Simulation summary

At the RPBE against the same mixture level, trigonal LiLuGe₂O₆ [P3̄1c] (compare: mixture) shows a RPBE energy relative to the mixture of competing phases of 30 meV atom⁻¹.

According to RPBE against the same mixture, LaRu3B2 [P6/mmm] (compare: mixture) has a RPBE energy relative to the mixture of competing phases of 42 meV atom⁻¹.

At the RPBE against the same mixture level, rhombohedral BaCo₁₂B₆ [R3̄m] (compare: mixture) shows a RPBE energy relative to the mixture of competing phases of -54 meV atom⁻¹.

According to RPBE against the same mixture, orthorhombic Cs₂CuVS₄ [Fddd] (compare: mixture) has a RPBE energy relative to the mixture of competing phases of -30 meV atom⁻¹.